DFT results

With r²SCAN shifted to the HSE06 gap, we obtain for trigonal Cs<sub>3</sub>Bi(PO<sub>4</sub>)<sub>2</sub> in P-3m1 a refractive index at 589 nm (across c) of 1.77 and a refractive index at 589 nm (along c) of 1.75. Calculations on Tl2Ag2UTe4 in C2/m with r²SCAN+rVV10 shifted to the HSE06 gap yield a refractive index at 589 nm (at 18° from c) of 3.66, a refractive index at 589 nm (at 44° from a) of 3.81 and a refractive index at 589 nm (at 21° from b) of 3.83. Calculations on triclinic C<sub>6</sub>H<sub>10</sub>N<sub>20</sub>O<sub>6</sub> in P-1 with r²SCAN+rVV10 shifted to the HSE06 gap yield a refractive index at 589 nm (at 31° from c) of 1.60, a refractive index at 589 nm (at 38° from a) of 1.86 and a refractive index at 589 nm (at 30° from b) of 2.32. With r²SCAN+U shifted to the HSE06 gap, we obtain for rhombohedral Mn<sub>2</sub>Am<sub>3</sub>Sb<sub>3</sub>O<sub>14</sub> in R-3m a refractive index at 589 nm (across c) of 2.30 and a refractive index at 589 nm (along c) of 2.15. Calculations on monoclinic K<sub>4</sub>Na<sub>2</sub>Fe(HF<sub>2</sub>)<sub>3</sub>F<sub>6</sub> in P2 with r²SCAN+U shifted to the HSE06 gap yield a refractive index at 589 nm (at 35° from c) of 1.40, a refractive index at 589 nm (along b) of 1.40 and a refractive index at 589 nm (at 39° from a) of 1.42. Calculations on BaCu2Te2 in Fddd with r²SCAN+rVV10 shifted to the HSE06 gap yield a refractive index at 589 nm (along a) of 3.83, a refractive index at 589 nm (along b) of 3.74 and a refractive index at 589 nm (along c) of 4.28. Calculations on monoclinic RbSbOSe in Cc with r²SCAN+rVV10 shifted to the HSE06 gap yield a refractive index at 589 nm (nearly perpendicular to the bc plane) of 2.21, a refractive index at 589 nm (along b) of 2.27 and a refractive index at 589 nm (at 5° from c) of 2.53. Calculations on monoclinic iron scandium chloride Fe<sub>2</sub>ScCl<sub>8</sub> in Cm with r²SCAN+U+rVV10 shifted to the HSE06 gap yield a refractive index at 589 nm (at 30° from c) of 1.84, a refractive index at 589 nm (along b) of 1.85 and a refractive index at 589 nm (at 32° from a) of 1.97. Calculations on orthorhombic C<sub>12</sub>H<sub>8</sub>N<sub>2</sub>O<sub>4</sub>S<sub>3</sub> in P2<sub>1</sub>2<sub>1</sub>2 with r²SCAN+rVV10 shifted to the HSE06 gap yield a refractive index at 589 nm (along a) of 2.21, a refractive index at 589 nm (along b) of 2.27 and a refractive index at 589 nm (along c) of 1.94. Calculations on monoclinic C<sub>11</sub>H<sub>13</sub>N<sub>5</sub> in C2/c with r²SCAN+rVV10 shifted to the HSE06 gap yield a refractive index at 589 nm (at 41° from a) of 1.61, a refractive index at 589 nm (along b) of 1.94 and a refractive index at 589 nm (at 32° from c) of 2.13. Calculations on BaH2Te2O8 in P21/c with r²SCAN shifted to the HSE06 gap yield a refractive index at 589 nm (along b) of 1.78, a refractive index at 589 nm (at 39° from a) of 1.81 and a refractive index at 589 nm (at 40° from c) of 1.85. Calculations on Na2TlCrBr6 in R3 with r²SCAN+U+rVV10 shifted to the HSE06 gap yield a refractive index at 589 nm (across c) of 2.13 and a refractive index at 589 nm (along c) of 2.15.